Computed values

Compound	Space group	Theory	Average DOS within approximately ±0.2 eV of the Fermi level [states/eV per atom]
MoAl2	No. 65	DFT-r2SCAN	0.684